DFT results

DFT (PBEsol) run on GaInAg2Te4(100) (I-42m), 9.4-Å-thick slab finished: CBM depth below vacuum = 4.2 eV
DFT (r2SCAN) run on Rb2K2CdP2 (R-3m), (11-20) surface, 14.5 Å film finished: CBM depth below vacuum = 2.0 eV
DFT (r2SCAN) run on HfGeO4 (hafnium germanate) (P-42_1m), (100) facet, 11.6-Å-thick slab finished: CBM depth below vacuum = 4.1 eV
r2SCAN+rVV10+SOC run on ScCsS2(11-20) (R3m), 17.2-Å-thick slab finished: CBM depth below vacuum = 2.0 eV